Calculated properties

Q: What does MS-B86bl give for Zr6Ni2ON [C2/m]?
A: The formation energy is -1.13 eV/atom.